First-principles data

formula	space group	system	method	result	measured
GeSiO4	Cmmm	at 6 GPa	HSE06@PBE	computed Eg^dir 4.963 eV	-
TiZrO4	P-4m2	-	MACE-MPA-0 (machine-learned potential)	volume 11.1 Å³ per atom	-
2H-SnS2	P-3m1	-	r2SCAN+D3(BJ)	ΔHf -0.58 eV per atom	formation enthalpy -0.53049 eV/atom (berndtite, 298 K)
Ca2MoCrO6	P4/mmm	-	PBE+U	cell length a 3.960 Å; unit-cell parameter c 7.721 Å	-